* GeCl2Br2 in C2/c, at 1.5 GPa: HSE06+D3 cell volume per atom 29.4 Å3/atom
* ordered Al0.8Ga0.2N in I-4m2: OFR2 cell volume per atom 10.7 Å3/atom
* Ba2AlBi5 in I4mm: PET-OMat-S (machine-learned potential) cell volume per atom 34.7 Å3/atom
* CaMgSb2 in I4/mmm: r²SCAN cell volume per atom 27.9 Å3/atom